r²SCAN with half a core hole predicts that an O atom (of a hydroxyl; neighbours Ga at 2.07 Å (which has 5 O), In at 2.24 Å (6 O), In at 2.26 Å (6 O); H at 0.978 Å; 0.98 Å from the defect) at interstitial H (charge +1; as a hydroxyl; nearest metals In at 2.4 Å, Ga at 2.5 Å, In at 2.6 Å, Ga at 3.0 Å and Ga at 3.4 Å) in amorphous In-Ga-O with In:Ga = 1:5 (1 eV broadening, energy scale calibrated to ZnO's measured peak) (remark: not checked against measurements; a learned potential made the glass) has a peak cross-section of the O K-edge absorption (1st of 4 peaks) of 0.89 Mb, a peak cross-section of the O K-edge absorption (2nd of 4 peaks) of 0.98 Mb, a peak cross-section of the O K-edge absorption (3rd of 4 peaks) of 1.08 Mb and a peak cross-section of the O K-edge absorption (4th of 4 peaks) of 1.07 Mb.

r²SCAN with a full core hole predicts that an O atom (neighbours Ga at 1.94 Å (which has 6 O), Ga at 1.97 Å (5 O), In at 2.06 Å (5 O); 2.81 Å from the defect) at an O vacancy (charge 0; the missing O was bonded to 2 In and 1 Ga; nearest metals In at 2.2 Å, In at 2.3 Å, Ga at 2.9 Å, In at 3.0 Å and Zn at 3.4 Å) in amorphous In-Ga-Zn-O (In:Ga:Zn = 2:3:1) (1 eV broadening, energy scale calibrated to ZnO's measured peak) (remark: not checked against measurements; a learned potential made the glass; it may ionize in a larger cell) has a peak cross-section of the O K-edge absorption (1st of 3 peaks) of 0.49 Mb, a peak cross-section of the O K-edge absorption (2nd of 3 peaks) of 0.94 Mb and a peak cross-section of the O K-edge absorption (3rd of 3 peaks) of 0.87 Mb.

r²SCAN with a full core hole predicts that an O atom (of a hydroxyl; neighbours Zn at 2.12 Å (which has 4 O), In at 2.13 Å (5 O), In at 2.25 Å (6 O); H at 1.023 Å; 1.02 Å from the defect) at interstitial H (charge +1; as a hydroxyl; nearest metals In at 2.6 Å, In at 2.7 Å, In at 2.7 Å, Zn at 2.8 Å and In at 2.9 Å) in amorphous In-Zn-O with In:Zn = 2:1 (1 eV broadening, energy scale calibrated to ZnO's measured peak) (remark: not checked against measurements; a learned potential made the glass; includes a lasting rearrangement of the glass) has a peak cross-section of the O K-edge absorption (1st of 2 peaks) of 0.91 Mb and a peak cross-section of the O K-edge absorption (2nd of 2 peaks) of 1.24 Mb.

r²SCAN with half a core hole predicts that an O atom (neighbours Ga at 1.84 Å (which has 4 O), Zn at 1.91 Å (3 O), Zn at 1.99 Å (4 O); 3.03 Å from the defect) at an O vacancy (charge +2; the missing O was bonded to 1 Ga and 3 Zn; nearest metals Zn at 2.3 Å, Zn at 2.4 Å, Zn at 2.5 Å, Ga at 3.1 Å and Zn at 3.4 Å) in amorphous Ga-Zn-O with Ga:Zn = 1:5 (1 eV broadening, energy scale calibrated to ZnO's measured peak) (remark: not checked against measurements; a learned potential made the glass; includes a lasting rearrangement of the glass) has a peak cross-section of the O K-edge absorption (1st of 2 peaks) of 1.35 Mb and a peak cross-section of the O K-edge absorption (2nd of 2 peaks) of 0.57 Mb.

r²SCAN with a full core hole predicts that an O atom (neighbours Zn at 1.90 Å (which has 3 O), Zn at 1.98 Å (4 O), Zn at 2.02 Å (4 O), In at 2.44 Å (6 O); 2.45 Å from the defect) at an O vacancy (charge +2; the missing O was bonded to 4 Zn; nearest metals Zn at 2.0 Å, Zn at 2.1 Å, Zn at 2.3 Å, Zn at 2.5 Å and Zn at 3.3 Å) in amorphous In-Zn oxide (In:Zn = 1:5) (1 eV broadening, energy scale calibrated to ZnO's measured peak) (remark: not checked against measurements; a learned potential made the glass; includes a lasting rearrangement of the glass) has a peak cross-section of the O K-edge absorption (1st of 3 peaks) of 0.87 Mb, a peak cross-section of the O K-edge absorption (2nd of 3 peaks) of 0.96 Mb and a peak cross-section of the O K-edge absorption (3rd of 3 peaks) of 0.36 Mb.

LAK with a full core hole on r²SCAN geometries predicts that an O atom (neighbours Zn at 1.86 Å (which has 4 O), Ga at 1.89 Å (5 O), Ga at 1.92 Å (5 O)) in amorphous Ga-Zn oxide (Ga:Zn = 2:1) (defect-free, quenched sample 5, 1 eV broadening, energy scale calibrated to ZnO's measured peak) (remark: not checked against measurements; a learned potential made the glass) has a peak cross-section of the O K-edge absorption (1st of 3 peaks) of 1.28 Mb, a peak cross-section of the O K-edge absorption (2nd of 3 peaks) of 0.84 Mb and a peak cross-section of the O K-edge absorption (3rd of 3 peaks) of 0.45 Mb.

r²SCAN with a full core hole gives an O atom (neighbours Ga at 1.81 Å (which has 4 O), Ga at 1.83 Å (4 O)) in amorphous form of Ga2O3 (defect-free, quenched sample 5, 1 eV broadening, energy scale calibrated to ZnO's measured peak) (remark: not checked against measurements; a learned potential made the glass) a peak cross-section of the O K-edge absorption (1st of 4 peaks) of 1.33 Mb, a peak cross-section of the O K-edge absorption (2nd of 4 peaks) of 0.81 Mb, a peak cross-section of the O K-edge absorption (3rd of 4 peaks) of 0.65 Mb and a peak cross-section of the O K-edge absorption (4th of 4 peaks) of 0.40 Mb.

r²SCAN with a full core hole gives an O atom (neighbours In at 2.02 Å (which has 4 O), In at 2.07 Å (5 O), In at 2.19 Å (5 O); 2.58 Å from the defect) at an O vacancy (charge +2; the missing O was bonded to 4 In; nearest metals In at 2.3 Å, In at 2.5 Å, In at 2.6 Å, In at 2.9 Å and In at 3.2 Å) in amorphous In-Ga-Zn-O (In:Ga:Zn = 3:2:1) (1 eV broadening, energy scale calibrated to ZnO's measured peak) (remark: not checked against measurements; a learned potential made the glass) a peak cross-section of the O K-edge absorption (1st of 3 peaks) of 1.17 Mb, a peak cross-section of the O K-edge absorption (2nd of 3 peaks) of 0.74 Mb and a peak cross-section of the O K-edge absorption (3rd of 3 peaks) of 0.56 Mb.

r²SCAN with a full core hole gives an O atom (neighbours Zn at 1.95 Å (which has 5 O), Ga at 1.98 Å (5 O), Ga at 1.99 Å (5 O), Ga at 2.02 Å (5 O)) in amorphous In-Ga-Zn-O (In:Ga:Zn = 1:4:1) (defect-free, quenched sample 6, 1 eV broadening, energy scale calibrated to ZnO's measured peak) (remark: not checked against measurements; a learned potential made the glass) a peak cross-section of the O K-edge absorption (1st of 2 peaks) of 1.34 Mb and a peak cross-section of the O K-edge absorption (2nd of 2 peaks) of 0.91 Mb.

LAK with a full core hole on r²SCAN geometries gives an O atom (neighbours Zn at 1.87 Å (which has 4 O), Zn at 2.01 Å (4 O), Zn at 2.01 Å (4 O), Zn at 2.08 Å (4 O)) in amorphous Ga-Zn-O with Ga:Zn = 1:1 (defect-free, quenched sample 8, rearranged to a lower form, 1 eV broadening, energy scale calibrated to ZnO's measured peak) (remark: not checked against measurements; a learned potential made the glass) a peak cross-section of the O K-edge absorption (1st of 3 peaks) of 1.01 Mb, a peak cross-section of the O K-edge absorption (2nd of 3 peaks) of 0.71 Mb and a peak cross-section of the O K-edge absorption (3rd of 3 peaks) of 0.47 Mb.

LAK with a full core hole on r²SCAN geometries predicts that an O atom (neighbours Ga at 1.81 Å (which has 4 O), In at 2.13 Å (6 O), In at 2.20 Å (5 O), In at 2.63 Å (5 O); 2.5 Å from the defect) at an O vacancy (charge 0; the missing O was bonded to 2 In and 1 Ga; nearest metals Ga at 1.5 Å, In at 1.8 Å, In at 2.4 Å, Zn at 3.2 Å and Zn at 3.2 Å) in amorphous InGaZnO4 (cooled at 3 K/ps) (1 eV broadening, energy scale calibrated to ZnO's measured peak) (remark: not checked against measurements; a learned potential made the glass) has a peak cross-section of the O K-edge absorption (1st of 3 peaks) of 0.88 Mb, a peak cross-section of the O K-edge absorption (2nd of 3 peaks) of 0.61 Mb and a peak cross-section of the O K-edge absorption (3rd of 3 peaks) of 0.39 Mb.

LAK with a full core hole on r²SCAN geometries gives an O atom (neighbours In at 2.12 Å (which has 6 O), In at 2.15 Å (5 O), In at 2.18 Å (6 O)) in amorphous In-Zn oxide (In:Zn = 5:1) (defect-free, quenched sample 1, 1 eV broadening, energy scale calibrated to ZnO's measured peak) (remark: not checked against measurements; a learned potential made the glass) a peak cross-section of the O K-edge absorption (1st of 2 peaks) of 1.08 Mb and a peak cross-section of the O K-edge absorption (2nd of 2 peaks) of 0.66 Mb.

r²SCAN with half a core hole predicts that an O atom (neighbours Ga at 1.86 Å (which has 4 O), Ga at 1.88 Å (4 O), Zn at 2.08 Å (4 O)) in amorphous In-Ga-Zn-O (In:Ga:Zn = 1:2:1) (defect-free, quenched sample 5, rearranged to a lower form, 1 eV broadening, energy scale calibrated to ZnO's measured peak) (remark: not checked against measurements; a learned potential made the glass) has a peak cross-section of the O K-edge absorption (1st of 3 peaks) of 1.29 Mb, a peak cross-section of the O K-edge absorption (2nd of 3 peaks) of 1.06 Mb and a peak cross-section of the O K-edge absorption (3rd of 3 peaks) of 0.44 Mb.

r²SCAN with half a core hole gives an O atom (neighbours Ga at 1.90 Å (which has 5 O), In at 2.01 Å (4 O), In at 2.03 Å (5 O); 2.67 Å from the defect) at an O vacancy (charge 0; the missing O was bonded to 4 In; nearest metals In at 1.9 Å, In at 2.3 Å, In at 2.6 Å, In at 2.6 Å and In at 2.8 Å) in amorphous In-Ga-Zn-O (In:Ga:Zn = 3:1:1) (1 eV broadening, energy scale calibrated to ZnO's measured peak) (remark: not checked against measurements; a learned potential made the glass; it may ionize in a larger cell) a peak cross-section of the O K-edge absorption (1st of 4 peaks) of 0.65 Mb, a peak cross-section of the O K-edge absorption (2nd of 4 peaks) of 0.75 Mb, a peak cross-section of the O K-edge absorption (3rd of 4 peaks) of 1.06 Mb and a peak cross-section of the O K-edge absorption (4th of 4 peaks) of 0.45 Mb.

r²SCAN with a full core hole gives an O atom (neighbours Ga at 1.89 Å (which has 5 O), Zn at 1.99 Å (4 O), Zn at 1.99 Å (4 O), Zn at 2.00 Å (4 O)) in amorphous In-Ga-Zn-O (In:Ga:Zn = 1:3:2) (defect-free, quenched sample 8, 1 eV broadening, energy scale calibrated to ZnO's measured peak) (remark: not checked against measurements; a learned potential made the glass) a peak cross-section of the O K-edge absorption (the only peak) of 1.29 Mb.

r²SCAN with half a core hole predicts that an O atom (neighbours Ga at 1.90 Å (which has 4 O), Zn at 2.04 Å (4 O), Zn at 2.19 Å (4 O), In at 2.21 Å (5 O); 2.19 Å from the defect) at an O vacancy (charge 0; the missing O was bonded to 3 In and 1 Zn; nearest metals In at 2.2 Å, In at 2.3 Å, Zn at 2.4 Å, Zn at 3.2 Å and Zn at 3.2 Å) in amorphous In-Ga-Zn oxide (In:Ga:Zn = 2:1:3) (1 eV broadening, energy scale calibrated to ZnO's measured peak) (remark: not checked against measurements; a learned potential made the glass; it may ionize in a larger cell; includes a lasting rearrangement of the glass) has a peak cross-section of the O K-edge absorption (1st of 2 peaks) of 1.24 Mb and a peak cross-section of the O K-edge absorption (2nd of 2 peaks) of 0.45 Mb.

r²SCAN with a full core hole gives an O atom (neighbours Ga at 1.80 Å (which has 4 O), Ga at 1.91 Å (5 O), In at 2.08 Å (5 O)) in amorphous In-Ga-Zn-O (In:Ga:Zn = 4:1:1) (defect-free, quenched sample 6, 1 eV broadening, energy scale calibrated to ZnO's measured peak) (remark: not checked against measurements; a learned potential made the glass) a peak cross-section of the O K-edge absorption (1st of 3 peaks) of 1.11 Mb, a peak cross-section of the O K-edge absorption (2nd of 3 peaks) of 0.72 Mb and a peak cross-section of the O K-edge absorption (3rd of 3 peaks) of 0.74 Mb.